When the (110) facet of V3Ir in No. 225 (6.3 Å film) is calculated with GAM, the density of states N(E) averaged over approximately E_F ± 0.2 eV is 1.317 states/eV per atom.

When the (110) facet of RuIr5 in No. 123 (3.8 Å film) is calculated with mBEEF, the work function φ is 5.8 eV.

When a sheet of Sn2O3 in R-3 (1 layer) is calculated with r2SCAN+rVV10, the directionally averaged hole effective mass (harmonic mean) is 1.243 m₀.

We ran PET-OMat-S (machine-learned potential) on Vac(Pt)⁰ in Hf2VPtN in No. 123 (30-atom cell, from the pure elements) and found that its E_f is 4.2 eV.